First-principles data

compound	system	theory	remark	WF [eV]
ReSeS	sheet	PBEsol	doubtful	4.23
AlVSe4	2D sheet	PBEsol	-	5.47
TaS2	2D sheet, in-plane strain: +1.6%, biaxial	LDA	-	5.27
PbSTe	2D sheet, same cell size and shape as SnSTe	RPBE	doubtful	5.35